We ran r2SCAN+rVV10 on an interstitial O atom in As2Se3 in C2/m, #12 and found that its O–As nearest-neighbour bond length for charge 0 is 1.75 Å and its O–As nearest-neighbour bond length for charge -2 is 1.77 Å.